1. Au2Ga2Sn (space group P63/mmc), Al substituting for Ga, 1 in 12: r²SCAN+SOC (remark: doubtful: it includes the strain energy of another functional's geometry) substitutional energy -0.4 eV
2. SrNiCuSi (space group P-6m2), neutral native copper interstitial (Cu(i)), 32-atom cell: r2SCAN meta-GGA mean density of states in a window of roughly ±0.4 eV centred on EF 0.459 states/eV per atom
3. CdCN2 (space group R-3m), germanium incorporated on the nitrogen sublattice (GeN), 1 in 16: DFT-LDA (remark: doubtful) M_tot per cell 0.355 μ_B, largest atomic spin magnetic moment 0.106 μ_B
4. SrBiO3 (space group R3), neutral vacancy on the strontium sublattice (VSr) (site 2 of 2), 30-atom cell: r2SCAN meta-GGA (remark: doubtful: the moment doesn't fit the electron count, so bands are partly filled on this k-mesh) M_tot per cell 0.875 μ_B, largest atomic spin magnetic moment 0.135 μ_B
5. (100)-oriented SrScHfPt2 surface (space group I-4m2), 9.1 Å film: optB86b-vdW mean density of states in a window of roughly ±0.2 eV centred on EF 1.129 states/eV per atom
6. natisite-type Na2TiGeO5: r²SCAN+rVV10 calculated widest band gap in the vicinity of the Fermi level 3.877 eV, calculated E_LUMO − E_HOMO 3.877 eV
7. Mg5ZrTa3 (space group Imm2): r2SCAN meta-GGA mean Ta–neighbor distance (12 nearest neighbors) 3.066 Å
8. Mg2Pt9Sn (space group P4/mmm), neutral vacancy on the platinum sublattice (VPt) (site 3 of 4), 24-atom cell, from the pure elements: DFT-LDA (remark: doubtful: it includes the strain energy of another functional's geometry) defect formation enthalpy ΔHf 2.4 eV
9. (11-20)-oriented ζ-Ti4N3 surface, 7.4 Å film: HSE06 hybrid DFT mean density of states in a window of roughly ±0.2 eV centred on EF 0.300 states/eV per atom
10. CoPtNi2 (space group P4mm), aluminum incorporated on the platinum sublattice (AlPt), 1 in 8: r2SCAN meta-GGA mean density of states in a window of roughly ±0.4 eV centred on EF 1.002 states/eV per atom, spin polarisation near the Fermi level -67.78 %, M_tot per cell 28.76 μ_B, largest atomic spin magnetic moment 2.041 μ_B
11. CdSiAs2 (space group P-4m2): vdW-DF3-opt1 mean density of states in a window of roughly ±0.4 eV centred on EF 0.177 states/eV per atom
12. (001)-oriented TaW3Mo8 surface (space group Immm), 9.4 Å film: MS-B86bl work function φ 3.8 eV